With r2SCAN, we obtain for an added bromine atom in amorphous TaN (in one cell, at the highest saddle of the easiest endless path, with nearby atoms N 2.36, Ta 2.36, Ta 2.50, Ta 2.83, Ta 2.87 Å away) (remark: a learned potential made the glass; no mode is imaginary here, as the unstable one also moves the host) a vibrational frequency ν$_{min}$ of Br (lowest of 3 modes, fixed host) of 45 cm^-1, a Br local vibrational mode (LVM) frequency (middle of three, fixed host) of 210 cm^-1 and a highest of the three local vibrational mode (LVM) frequencies of Br in the frozen host of 328 cm^-1.